Compound, Symmetry, Theory, Electron band mass [m_0]
GaO, Immm, DFT-r2SCAN, 0.31